Within RPBE on r2SCAN geometries, Mo impurity in Si₂Ti [Cmcm, #63] (chemical potentials bounded by the elemental phases or spontaneous vacancy formation, competing compounds not considered) (remark: not checked against measurements) is found to have an activation energy for interstitial diffusion at equilibrium under Ti-rich conditions, referenced to the most stable site of 4.91 eV and an activation energy for interstitial diffusion at equilibrium under Si-rich conditions, referenced to the most stable site of 5.80 eV.
Within r2SCAN, dissolved Sn in RhSi [Pnma] (rich limits set by the pure elements or spontaneous vacancies, ignoring other compounds) (remark: not checked against measurements) is found to have an activation energy for interstitial diffusion at equilibrium under Rh-rich conditions, referenced to the most stable site of 5.98 eV and an activation energy for interstitial diffusion at equilibrium under Si-rich conditions, referenced to the most stable site of 4.29 eV.